First-principles data

native cobalt oxide, modelled as wurtzite CoO(0001) with 5.7 bridging OH/nm², reaction HfCl4 → HfCl4* (between the inhibitors) at a full inhibitor layer of butylphosphonic acid (bound by BuPO3H2 → PC4H10O3* + H*; 2.8 per nm²), 1.40 nm² cell, gas at 10 Pa / transition-state theory on r2SCAN+rVV10 (remark: not checked against measurements; from a constrained structure, not a true saddle; the top is only an upper limit; the top may be a constrained point on the way into the layer; with estimated vibrations) / log10 of the first-order pre-exponential factor for reaction of the adsorbed species in s⁻¹ at 250 °C: 13.1